| formula | system | functional | remark | energy of the oxygen-poor interface relative to the stoichiometric one (uncorrected, chemical potential set by O2 at 0 K) [eV per O removed] |
|---|---|---|---|---|
| MFM capacitor at V = 0 (film: Pca21 HfO2 (001), both electrodes: TiN (111) with Ti termination) | 8 cation planes thick, rock-salt TiN strained to fit the film, abrupt single-domain model, polarization counted from cubic fluorite, with 1 O removed for each outermost cation at its top interface, polarized toward the top interface | PBEsol on r2SCAN+rVV10 geometries | not checked against measurements; an energy is sensitive to spin; includes any change in the interface's reconstruction | 5.28 |
| a shorted capacitor of polar (Pca21) Hf0.5Zr0.5O2 (111) between Rh(111) electrodes | 6 cation planes thick, ordered alloy, fcc Rh strained to fit the film, abrupt single-domain model, polarization counted from cubic fluorite, with 1 O removed for each outermost cation at its top interface, polarized toward the top interface | PBEsol with a finer k-mesh on r2SCAN+rVV10 geometries | not checked against measurements; includes any change in the interface's reconstruction | 3.62 |
| MFM capacitor at V = 0 (film: Pca21 ZrO2 (001), both electrodes: TiN (111) with Ti termination) | 8 cation planes thick, rock-salt TiN strained to fit the film, abrupt single-domain model, polarization counted from cubic fluorite, with 1 O removed for each outermost cation at its top interface, polarized toward the top interface | LDA on r2SCAN+rVV10 geometries | not checked against measurements; the film became distorted at an interface; includes any change in the interface's reconstruction | 5.77 |